DFT results

Task: estimate the DFT-r2SCAN result for Np2H2TeS (space group P-3m1, #164).
Answer: volume 19 Å³/atom

Q: What does DFT-r2SCAN give for TaCoGa (space group P-62m, #189)?
A: The volume-normalized absorption cross section of a small nanosphere in water (400–700 nm) is 7.9 μm²/μm³ and the volume-normalized absorption cross section of a small nanosphere in water (700–1350 nm) is 2.0 μm²/μm³.

Task: estimate the DFT-r2SCAN result for YScNb2Ge2 (space group P4mm).
Answer: zz component of the Y electric-field-gradient tensor in its principal axis system -4.93 ×10²¹ V/m², Y-site field-gradient asymmetry parameter 0.00, zz component of the Sc electric-field-gradient tensor in its principal axis system -1.75 ×10²¹ V/m², Sc-site field-gradient asymmetry parameter 0.00, absolute value of the nuclear quadrupole coupling constant of scandium 9.32 MHz and highest Sc NQR frequency 2.00 MHz

Q: What does DFT-r2SCAN give for CrPd14Cu (space group P4/mmm, #123)?
A: The Cr 3d PDOS at EF (states/eV/Cr atom) is 1.84, the Pd 4d PDOS at EF (states/eV/Pd atom) is 1.30 and the Cu 3d PDOS at EF (states/eV/Cu atom) is 0.28.

Task: estimate the r2SCAN+rVV10 shifted to the HSE06 gap result for CsGdPo2 (space group R-3m, #166).
Answer: calculated energy difference ΔE (absorption onset minus band gap) 0.30 eV, direct absorption onset at α = 10 μm⁻¹ 2.49 eV, 589 nm absorption coefficient due to k-conserving transitions 1.7 per μm and ideal solar conversion efficiency of a 0.5 micron thick PV cell without phonon-assisted absorption 20.0 %

Task: estimate the DFT-HSE06 result for Rb2NaVF6 (space group R-3m).
Answer: calculated bandgap 3.6 eV

Q: What does DFT-r2SCAN give for Cs3RbK2F6 (space group C2/m)?
A: The mean Cs Bader volume is 34.4 Å^3, the mean Rb Bader volume is 26.3 Å^3, the mean K Bader volume is 20.6 Å^3 and the mean F Bader volume is 18.3 Å^3.

Task: estimate the DFT-r2SCAN result for Y4GaSeS2 (space group P2/m, #10).
Answer: modulus of rigidity (G) 47.6 GPa, Young's modulus 119 GPa, Poisson's ratio (μ) 0.25, volumetric mass density 5.11 g cm⁻³, inverse volume compressibility 78.9 GPa and Ranganathan–Ostoja-Starzewski anisotropy index 1.1

Task: estimate the r2SCAN+U result for SrMn(PO4)2 (space group P-1, #2).
Answer: volume 12 Å³/atom

Q: What does r2SCAN shifted to the HSE06 gap give for Ag6BrF7 (space group R3, #146)?
A: The static refractive index n(0) is 6.94, the clamped-ion dielectric permittivity ε(∞) is 48.2, the refractive index n (λ = 589 nm) is 1.00, the birefringence in the long-wavelength limit is 5.232, the birefringence Δn at 589 nm is 0.705 and the direct absorption onset at α = 1 μm⁻¹ is 0.30 eV.

Q: What does DFT-r2SCAN give for Ba2CaPd9 (space group R-3m, #166)?
A: The ħω_p is 2.59 eV, the rms electron group velocity at EF is 2.45 ×10⁵ m/s, the ρλ is 23.2 ×10⁻¹⁶ Ω m², the smallest principal plasma frequency is 2.00 eV, the ħω_p (max) is 2.85 eV and the ρ0λ along the best axis is 20.2 ×10⁻¹⁶ Ω m².

Task: estimate the r2SCAN+U+rVV10 result for KFeBr3 (space group Pnma).
Answer: hole effective mass along b 1.7 m₀ and effective mass of holes in the a direction 4.4 m₀

Q: What does DFT-r2SCAN give for CuMg2(AsO4)2 (space group P-1)?
A: The formation energy from the elements is -1.9 eV atom⁻¹.

Task: estimate the DFT-r2SCAN result for CoPt7 (space group Fm-3m).
Answer: magnitude of ms(Co) with SOC 2.35 μ_B, magnitude of ms(Pt) with SOC 0.18 μ_B and net μ_spin (SOC) 3.51 μB per formula unit

Task: estimate the DFT-r2SCAN result for PrAlGe (space group I41md, #109).
Answer: average partial charge on praseodymium by Bader partitioning 1.35 e, average partial charge on aluminum by Bader partitioning 0.98 e and average partial charge on germanium by Bader partitioning -2.32 e

Q: What does DFT-r2SCAN give for Ti4Nb3Al (space group P4/mmm, #123)?
A: The volume is 17 Å³/atom.

Q: What does r2SCAN+rVV10 give for AuAsS (space group Pca21, #29)?
A: The electron effective mass me* along the c direction is 0.25 m₀, the electron effective mass along the b axis is 0.56 m₀ and the electron effective mass along the a axis is 0.64 m₀.

Task: estimate the DFT-r2SCAN result for monoclinic InPO4·2H2O.
Answer: CB effective mass me* at 8° from the a* direction 0.50 m₀, electron effective mass along the b axis 0.51 m₀ and electron effective mass along a direction 8° from [001] 0.53 m₀

Task: estimate the DFT-r2SCAN result for Ca5PtGe2 (space group I4/mcm, #140).
Answer: zz component of the Ge electric-field-gradient tensor in its principal axis system -8.79 ×10²¹ V/m², Ge-site field-gradient asymmetry parameter 0.99, absolute value of the nuclear quadrupole coupling constant of germanium 41.6 MHz and highest Ge NQR frequency 6.35 MHz

Task: estimate the DFT-r2SCAN result for Ni12CuSn3 (space group P4/mmm, #123).
Answer: calculated band gap with SOC 0.00 eV

Task: estimate the DFT-r2SCAN result for Mg2In3VS8 (space group R-3m, #166).
Answer: modulus of rigidity (G) 28.3 GPa, Young's modulus 75.3 GPa, Poisson's ratio (μ) 0.33, volumetric mass density 3.82 g cm⁻³, inverse volume compressibility 75.0 GPa and Ranganathan–Ostoja-Starzewski anisotropy index 0.96

Q: What does DFT-r2SCAN give for La2Mg4NiAu (space group Amm2, #38)?
A: The zz component of the Ni electric-field-gradient tensor in its principal axis system is 7.83 ×10²¹ V/m², the Ni-site field-gradient asymmetry parameter is 0.05, the absolute value of the nuclear quadrupole coupling constant of nickel is 30.7 MHz and the highest Ni NQR frequency is 15.3 MHz.

Q: What does DFT-r2SCAN give for ZrMnCoSi2 (space group I-4m2, #119)?
A: The average partial charge on zirconium by Bader partitioning is 1.62 e, the average partial charge on manganese by Bader partitioning is 0.35 e, the average partial charge on cobalt by Bader partitioning is -0.38 e and the average partial charge on silicon by Bader partitioning is -0.79 e.

Q: What does DFT-r2SCAN give for Ce2NpTaN6 (space group P21/c, #14)?
A: The magnitude of ms(Ce) with SOC is 0.43 μ_B, the magnitude of ms(Np) with SOC is 1.03 μ_B and the net μ_spin (SOC) is 1.91 μB per formula unit.

Q: What does DFT-r2SCAN give for Ti10Ge3Si3 (space group P-62m)?
A: The number of 3p electrons per silicon atom in filled states is 3.2 and the DOS-weighted average of E − EF over occupied Si 3p states is -3.07 eV.

Q: What does DFT-r2SCAN give for Nb6W5Mo (space group Immm, #71)?
A: The modulus of rigidity (G) is 77.7 GPa, the Young's modulus is 210 GPa, the Poisson's ratio (μ) is 0.35, the volumetric mass density is 13 g cm⁻³, the inverse volume compressibility is 241 GPa and the Ranganathan–Ostoja-Starzewski anisotropy index is 0.45.

Task: estimate the r2SCAN+rVV10 result for C13H15Fe2O6PS2 (space group P-1).
Answer: formation energy from the elements -0.4 eV atom⁻¹

Q: What does DFT-r2SCAN give for PrPd3S4 (space group Pm-3n, #223)?
A: The volume-normalized absorption cross section of a small nanosphere in water (400–700 nm) is 15 μm²/μm³ and the volume-normalized absorption cross section of a small nanosphere in water (700–1350 nm) is 4.1 μm²/μm³.

Q: What does DFT-r2SCAN give for Ag3F4 (space group I4/mmm, #139)?
A: The mean imaginary part of the interband dielectric function from 800 to 2500 nm is 2.7.

Q: What does DFT-r2SCAN give for Pu3PbH (space group Pm-3m, #221)?
A: The volume-normalized absorption cross section of a small nanosphere in water (400–700 nm) is 15 μm²/μm³ and the volume-normalized absorption cross section of a small nanosphere in water (700–1350 nm) is 4.0 μm²/μm³.

Task: estimate the DFT-r2SCAN result for CaCu2Al5 (space group Immm, #71).
Answer: zz component of the Ca electric-field-gradient tensor in its principal axis system 2.25 ×10²¹ V/m², Ca-site field-gradient asymmetry parameter 0.03, absolute value of the nuclear quadrupole coupling constant of calcium 2.22 MHz, highest Ca NQR frequency 0.476 MHz, zz component of the Cu electric-field-gradient tensor in its principal axis system -0.27 ×10²¹ V/m² and Cu-site field-gradient asymmetry parameter 0.34

Task: estimate the r2SCAN+rVV10 result for C18H18N2O (space group P21, #4).
Answer: zz component of the O electric-field-gradient tensor in its principal axis system -17.3 ×10²¹ V/m², O-site field-gradient asymmetry parameter 0.32, absolute value of the nuclear quadrupole coupling constant of oxygen 10.7 MHz and highest O NQR frequency 3.15 MHz